Task: estimate the HSE03 result for monoclinic MgCd2ZnTeS3 (space group Cm).
Answer: calculated band gap 1.84 eV